Calculated properties

| Formula | Space group | Method | Calculated band gap Eg [eV] | observed |
|---|---|---|---|---|
| α-quartz GeO2 | P3221 | PBEsol | 3.40 | band gap 6.6 eV (hexagonal, quartz type) |